DFT results

DFT (r2SCAN) predicts that a cobalt atom occupying a ruthenium lattice site in RuNi7 (#225) (1 in 4) has a substitutional energy of -0.49 eV. hybrid DFT (HSE06) gives Cu substituting for Ag in LaPd4Ag2 (I4/mmm) (1 in 8) a substitutional energy of -0.02 eV. hybrid DFT (HSE06) gives a bromine atom occupying a selenium lattice site (next to 2 Cd and 2 Zn) in Cd2ZnSe3 (#44) (1 in 15) (remark: doubtful: it includes the strain energy of another functional's geometry) a substitutional energy of 1.17 eV. MACE-MPA-0 (machine-learned potential) gives a tantalum atom occupying a titanium lattice site in TiPtNiZn (#119) (1 in 8) a substitutional energy of 0.85 eV. hybrid DFT (HSE06) predicts that a copper atom occupying a chromium lattice site in V5W2Cr (#139) (1 in 4) has a substitutional energy of -0.37 eV. DFT (r2SCAN) gives As substituting for O in KZn2BO3Br2 (R32) (1 in 12) a substitutional energy of 5.85 eV. MACE-MPA-0 (machine-learned potential) gives a chlorine atom occupying a sulfur lattice site in ordered Hf2Se0.5S0.5 (#187) (1 in 4) a substitutional energy of 1.28 eV. SevenNet-0 (machine-learned potential) predicts that a phosphorus atom occupying an oxygen lattice site (next to 1 Cd and 3 Zn) in ordered Cd0.2Zn0.8O (#82) (1 in 15) has a substitutional energy of 3.50 eV. DFT (r2SCAN) gives an indium atom occupying a lead lattice site (site 1 of 8) in Pb8S3Se3Te2 (#6) (1 in 16) a substitutional energy of 0.66 eV. DFT (PBEsol) predicts that a cadmium atom occupying a gallium lattice site (site 2 of 2) in InGa4Te7 (#31) (1 in 8) has a substitutional energy of 0.20 eV. r2SCAN+SOC predicts that a gold atom occupying a zinc lattice site in chalcopyrite zinc silicon arsenide (1 in 16) (remark: doubtful: it includes the strain energy of another functional's geometry) has a substitutional energy of 1.50 eV. vdW-DF predicts that a calcium atom occupying a magnesium lattice site (next to 10 Mg and 2 Ni) in Mg5Ni (#189) (1 in 30) (remark: doubtful: it includes the strain energy of another functional's geometry) has a substitutional energy of 0.47 eV. hybrid DFT (HSE06) gives I substituting for Te (site 1 of 3) in TiSn3S4Te4 (Cm) (1 in 8) (remark: doubtful: it includes the strain energy of another functional's geometry) a substitutional energy of -0.63 eV. r2SCAN-L predicts that a niobium atom occupying a ruthenium lattice site in ruthenium diboride (RuB2) (#59) (1 in 8) has a substitutional energy of -0.44 eV. SOGGA gives Mo substituting for Cu in Cu3N (Pm-3m) (1 in 24) a substitutional energy of 2.10 eV. DFT (r2SCAN) predicts that an arsenic atom occupying a silicon lattice site (site 4 of 7) in ordered Sn0.125Si0.875 (#25) (1 in 28) has a substitutional energy of 0.46 eV. r2SCAN+SOC gives an iodine atom occupying a tellurium lattice site in Sc5Si2Te (#69) (1 in 4) (remark: doubtful: it includes the strain energy of another functional's geometry) a substitutional energy of 1.52 eV. hybrid DFT (HSE06) gives an aluminum atom occupying a nickel lattice site (site 1 of 2) in alpha-nickel molybdate (1 in 4) (remark: doubtful: it includes the strain energy of another functional's geometry) a substitutional energy of -2.31 eV. OFR2 predicts that Al substituting for Ta in M-type LuTaO4 (C2/c) (1 in 4) (remark: doubtful: it includes the strain energy of another functional's geometry) has a substitutional energy of 5.19 eV. rSCAN gives P substituting for N (next to 5 Ti and 1 Zr) in ZrTi4N5 (I4/m) (1 in 15) (remark: doubtful: it includes the strain energy of another functional's geometry) a substitutional energy of 3.73 eV. DFT (PBEsol) predicts that a gold atom occupying a mercury lattice site in silver tetraiodomercurate (Ag2HgI4) (#111) (1 in 4) has a substitutional energy of 1.25 eV. hybrid DFT (HSE06) predicts that a lutetium atom occupying an yttrium lattice site in yttrium tetraboride (YB4) (#127) (1 in 8) has a substitutional energy of 0.37 eV. AM05 predicts that a bismuth atom occupying a germanium lattice site in Ti2PtNiGe2 (#115) (1 in 8) (remark: doubtful: it includes the strain energy of another functional's geometry) has a substitutional energy of 1.93 eV. DFT (PBEsol) gives Pt substituting for Pd in PdAu2Zn5 (C2/m) (1 in 4) a substitutional energy of -0.06 eV.